Calculated properties

Q: What does DFT-r2SCAN give for Na3ScO2(N3)2 (No. 12)?
A: The formation enthalpy is -1.10 eV/atom.

Q: What does DFT-r2SCAN give for V2Ni3Si (vanadium nickel silicide) (No. 194) (no spin)?
A: The formation enthalpy is -0.37 eV/atom.

Task: estimate the DFT-PBE result for Ba3V2S8 (barium vanadium sulfide) (No. 166) (no spin).
Answer: formation enthalpy -1.47 eV/atom

Q: What does DFT-r2SCAN give for La2MgZrO6 (lanthanum magnesium zirconium oxide) (No. 12)?
A: The formation enthalpy is -3.59 eV/atom.

Q: What does r2SCAN+rVV10 give for AgAuTcI6 (silver gold technetium iodide) (No. 146)?
A: The formation enthalpy is -0.16 eV/atom.

Task: estimate the DFT-r2SCAN result for AuGa2Te4 (gold gallium telluride) (No. 87).
Answer: formation enthalpy -0.25 eV/atom

Task: estimate the DFT-PBE result for EuTa2O6 (P-31m).
Answer: formation enthalpy -2.98 eV/atom

Q: What does r2SCAN+rVV10 give for Sr2(SO4)2·H2O (No. 152)?
A: The formation enthalpy is -2.18 eV/atom.

Q: What does r2SCAN+rVV10 give for P2BrCl7 (No. 8)?
A: The formation enthalpy is -0.74 eV/atom.

Task: estimate the r2SCAN+rVV10 result for SmBiTe (P4/nmm).
Answer: formation enthalpy -1.28 eV/atom

Task: estimate the r2SCAN+rVV10 result for Tl2ThCl6 (P21/c).
Answer: formation enthalpy -1.97 eV/atom

Q: What does r2SCAN+rVV10 give for TlSn2SbO8 (Imm2)?
A: The formation enthalpy is -1.59 eV/atom.